Computed values

crystal; space group; case; theory; remark; result
Fe₁₃Si₂; C2/m, No. 12; -; PBEsol; -; shortest distance between two atoms 2.382 Å
Zr₄AuGe; P4/mcc, No. 124; (1 0 1) surface plane, 4.2 Å film; r2SCAN; -; density of states within about 0.2 eV of the Fermi level 1.047 states/eV per atom
Cd₂HgO₃; Imm2, No. 44; -; PBEsol; -; volume 17 Å³ per atom
NiAu₂Sn₄; C2/m, No. 12; (0 0 1) surface plane, 11.5 Å film; r2SCAN; -; surface energy 0.9 J/m²
CsBi₂F₇; Cmmm, No. 65; -; PBEsol; -; calculated band gap 3.6 eV
BaAgPdZn₂; F222, No. 22; -; MS1; -; density of states within about 0.4 eV of the Fermi level 0.439 states/eV per atom
BaAgCrTe3; P21/m; -; MACE-MPA-0 (machine-learned potential); -; bulk modulus 32 GPa
Ba₃SrFe₂O₉; P3̄m1, No. 164; neutral O vacancy defect (6-fold site), 45-atom cell; MS-B86bl; not the ground state; calculated gap between filled and empty levels 0.171 eV
AsS₂; C2, No. 5; 2D form, 2 layers; HSE06+D3; -; calculated band gap 3.0 eV
RhPd₄Ni₄; I4/mmm, No. 139; (1 1 0) surface plane, 16.8 Å film; r2SCAN; -; surface energy 1.7 J/m²
L12 YbIn₃; -; (1 1 1) surface plane, 10.5 Å film; PBEsol; doubtful; density of states within about 0.2 eV of the Fermi level 1.319 states/eV per atom
Ta₃NbC; P1̄, No. 2; neutral Ta vacancy defect (site 1 of 3), 30-atom cell, from the pure elements; r2SCAN; -; defect formation energy 3.5 eV
Cd₅Hg₃Se₄Te₄; Pm, No. 6; Ag at the Hg position (site 1 of 3), 1 in 6; HSE06; doubtful: a missing or small moment may come from starting with too little spin, or none; "calculated widest gap near the Fermi level 0.594 eV; calculated gap between filled and empty levels 0.000 eV"
YbRh₆P₄; P3, No. 143; S at the P position (9-fold site), 1 in 12; BEEF-vdW; -; density of states within about 0.4 eV of the Fermi level 0.460 states/eV per atom
Mg₂Al₂Se₅; P3̄m1, No. 164; In at the Al position, 1 in 8; HSE06+D3(BJ); doubtful: it includes the strain energy of another functional's geometry; substitution energy 0.9 eV
Sn₃Ge₃Si; P1, No. 1; -; PBEsol; -; "lattice constant a 4.242 Å; lattice constant b 4.243 Å; lattice constant c 24.59 Å"
Zr5Ti4Ir4; I4/m; (101) surface, 4.0 Å film; PBEsol; -; work function 3.3 eV
Ir₅In₂Sn₅; I4mm, No. 107; neutral Sn vacancy defect (site 1 of 2), 36-atom cell, from the pure elements; r2SCAN; -; defect formation energy 3.0 eV
Mo₂CrIr₅; Amm2, No. 38; neutral Mo vacancy defect (next to 2 Cr, 8 Ir and 2 Mo), 32-atom cell, from the pure elements; r2SCAN; -; defect formation energy 2.9 eV
rock-salt InAs; Fm-3m; (110) surface, 12.0 Å film; r2SCAN+SOC; -; density of states within about 0.2 eV of the Fermi level 0.465 states/eV per atom
SrCr2As2; I4/mmm; neutral Cr vacancy, 25-atom cell; PBEsol; not the ground state; "density of states within about 0.4 eV of the Fermi level 0.833 states/eV per atom; spin polarisation near the Fermi level 10.32 %; net spin moment of the cell 17.25 μB; largest spin moment on one atom 2.074 μB"
YMn₂B₂; I4/mmm, No. 139; neutral Mn vacancy defect, 25-atom cell; PBEsol+DMFT; -; "largest lasting moment of a d shell in the paramagnet 1.260 μB; largest instantaneous moment of a d shell 2.301 μB"
BaMg₆Ga₄; P6̄m2, No. 187; neutral Mg vacancy defect (11-fold site), 33-atom cell, from the pure elements; r2SCAN+SOC; doubtful: it includes the strain energy of another functional's geometry; defect formation energy 1.3 eV
Ag₂TeS₂Se; Cmc2₁, No. 36; -; r2SCAN; -; "lattice constant a 11.42 Å; lattice constant b 8.648 Å; lattice constant c 6.523 Å"
Nb2CP; P63/mmc; neutral C vacancy, 32-atom cell, from the pure elements; r2SCAN; -; defect formation energy 1.4 eV
Ca3La4; I4/mmm; (101) surface, 11.1 Å film; r2SCAN+D3(BJ)+SOC; -; work function 2.8 eV
Sr2Ga3; Fdd2; (100) surface, 7.8 Å film; HSE06; -; calculated band gap 0.0 eV
NiTeS₂; R3̄m, No. 166; neutral Te vacancy defect, 28-atom cell; r2SCAN; -; "mean outward shift of the defect site's first shell of neighbours 0.046 Å; largest shift of a host atom 0.314 Å"
TaGeSb; -; (100) film, about 7 Å thick (on the ordered crystal's own axes), with Nb for the outermost Ta; mBEEF; -; density of states within about 0.2 eV of the Fermi level 0.761 states/eV per atom
Ba₃SrSeTe₃; Amm2, No. 38; -; r2SCAN; -; energy of formation -2.1 eV per atom
TaO2F; Imma; neutral F vacancy, 32-atom cell, from the pure elements; SevenNet-0 (machine-learned potential); -; defect formation energy 4.8 eV
Zr4Ta2SiC4; C2/m; -; r2SCAN; -; "density of states within about 0.4 eV of the Fermi level 0.315 states/eV per atom; shear modulus (Hill average) 121.6 GPa; Young's modulus (Hill average) 298.4 GPa; energy of mixing from Zr4Ta2C5 and Zr4Ta2Si5 in the C2/m structure 168.9 meV/atom; Poisson's ratio (Hill average) 0.227; longitudinal speed of sound in a polycrystal 6.447 km/s"